Computed values

DFT-r2SCAN gives LiBiHfS$_{4}$ (space group Imma) an average electron effective mass of 0.69 m0.
r2SCAN+rVV10 gives CsBeVSe3 (space group Cmcm) an average electron effective mass of 1.60 m0.